First-principles data

According to PBE+D3(BJ), LaNbS4 in Cm, #8 (at 0.5 GPa) has a distance from Nb to its farthest first-shell neighbor of 2.570 Å and a relative volume change of -1.479 %.
According to DFT (PBE), rhombohedral KNbO3 in R3m, #160 (+1% uniaxial strain along [11-20]) (remark: doubtful) has a distance from Nb to its farthest first-shell neighbor of 1.944 Å.
At the DFT (PBE) level, ordered NbAs0.25P0.75 in C2, #5 (-2% uniaxial strain along [010]) shows a distance from Nb to its farthest first-shell neighbor of 2.588 Å and an avg. transverse strain εT of 0.515 %.
According to PBE+D3(BJ), NiNb2S5 in Cmcm (-2.25% biaxial strain in the (010) plane) has a distance from Nb to its farthest first-shell neighbor of 2.717 Å and an out-of-plane strain normal to (010) of 1.662 %.
At the DFT (PBEsol) level, ordered Ta0.8Nb0.2N in Amm2, #38 shows a distance from Nb to its farthest first-shell neighbor of 2.234 Å.